Crystal	Space group	Method	Calculated bandgap [eV]
Ag4Pb2HfSnSe8	C2, No. 5	HSE06@PBE	1.28